We ran HSE06 on trigonal La₂AgGa₃ (space group P3m1) (pressurized to 1.5 GPa) and found that its calculated energy gap is 0.00 eV.
When tetragonal Pb₄SSe₂Te (space group P4/mmm) (+1% (001) biaxial strain, out-of-plane dimension fixed) is calculated with PBEsol, the strain energy is 2.315 meV atom⁻¹ and the mean biaxial stress (tension positive) is 1.268 GPa.
We ran r²SCAN on A15 trichromium silicide (-2.4% biaxial strain parallel to (001)) and found that its lowest Γ-point phonon frequency excluding acoustic modes (imaginary reported as negative) is 227.6 cm⁻¹.
When rhombohedral CdNiC₂O₆ (space group R3̄) (+2% (0001) biaxial strain, out-of-plane dimension fixed) is calculated with HSE06 (remark: doubtful: two programs disagree under PBEsol), the strain energy is 8.125 meV atom⁻¹.